DFT results

Formula; Space group; Case; measured; Method; Electron affinity [eV]
ferroelectric orthorhombic HfO2; -; (100) surface plane, 5.2 Å film; HfO2 (phase not stated): electron affinity 2.7 eV; DFT-PBE; 3.13
CdCl2; P-4m2, no. 115; sheet, 4 layers; -; HSE06@PBE; 4.40
ordered InP0.5Sb0.5; R3m, no. 160; (11-20) surface plane, 8.8 Å film; -; DFT-PBEsol; 3.95
ordered Mg0.5Zn0.5O; Cm, no. 8; (010) surface plane, 6.6 Å film; -; DFT-PBE; 3.63
InAl5N6; P31m, no. 157; (10-10) surface plane, 9.6 Å film; -; DFT (LDA); 3.89
Bi2Sb2SeTe5; Cm; sheet, 1 layer; -; r2SCAN+rVV10+SOC; 4.79
diamond cubic Si; Fd-3m, no. 227; (001) surface plane, 6.8 Å film, hydrogen-capped; -; DFT-PBEsol; 3.68
Al2LiNaO4; C2/m, no. 12; (010) surface plane, 5.7 Å film; -; DFT-PBEsol; 2.00